{"compound": "a free-standing (001) film of 6 cation layers cut from polar orthorhombic (Pca21) ZrO2", "system": "polar axis c, 1×2 cell, with 2 × (OH⁻ added on the positive face and H⁺ added on the negative face), doped with 1 Ge for Zr per 53 Å² cell, dopants in the middle layers", "method": "LDA on r²SCAN+rVV10 geometries", "remark": "not checked against measurements", "ΔE_sol(Ge) (rutile GeO2 in, monoclinic ZrO2 out) [eV per Ge]": 0.826}